At the DFT-HSE06 level, hexagonal ScSeH (P6̄m2, no. 187) (remark: without LO-TO splitting) shows a highest Γ-point phonon frequency of 1047 cm^-1.